{"compound": "Cd3As2", "space_group": "I-42d, #122", "method": "r²SCAN+rVV10", "formation energy [eV/atom]": -0.1, "experiment": "Cd3As2 (tetragonal, I41/acd): formation enthalpy = -42 kJ/mol, or -0.0871 eV/atom"}
{"compound": "CaNiIn3", "space_group": "Pmma, #51", "method": "r2SCAN", "formation energy [eV/atom]": -0.4}
{"compound": "Cs2AgCuF6", "space_group": "Fm-3m", "method": "HSE06", "formation energy [eV/atom]": -2.1}
{"compound": "KBaGaTe5", "space_group": "I4/mcm, #140", "method": "r²SCAN+rVV10", "formation energy [eV/atom]": -0.9}
{"compound": "GdOI", "space_group": "Pmmn, #59", "method": "r²SCAN+rVV10", "formation energy [eV/atom]": -2.9}
{"compound": "Co2CrCl6", "space_group": "C2/m, #12", "method": "r²SCAN+U+rVV10", "formation energy [eV/atom]": -1.1}
{"compound": "Cs2SnP2", "space_group": "Ibam, #72", "method": "PBE", "formation energy [eV/atom]": -0.4}
{"compound": "CsCr2F6", "space_group": "P212121, #19", "method": "r²SCAN+rVV10", "formation energy [eV/atom]": -3.1}
{"compound": "YThW2N6", "space_group": "Imm2", "method": "PBE", "formation energy [eV/atom]": -1.0}
{"compound": "NaAuF6", "space_group": "Fm-3m, #225", "method": "r2SCAN", "formation energy [eV/atom]": -1.6}
{"compound": "Ba2BeGe3", "space_group": "P6/mmm, #191", "method": "r²SCAN+rVV10", "formation energy [eV/atom]": -0.6}
{"compound": "La3YN2Te3", "space_group": "Cm", "method": "r²SCANh", "formation energy [eV/atom]": -1.9}
{"compound": "GaSbO4", "space_group": "I41md, #109", "method": "r2SCAN", "formation energy [eV/atom]": -1.8}
{"compound": "NaCuHf(CN2)3", "space_group": "P63", "method": "r²SCANh", "formation energy [eV/atom]": -0.4}
{"compound": "YSc2H6", "space_group": "I4/mmm, #139", "method": "r2SCAN", "formation energy [eV/atom]": -0.7}
{"compound": "NaPd4P2", "space_group": "Cmmm, #65", "method": "PBEsol", "formation energy [eV/atom]": -0.5}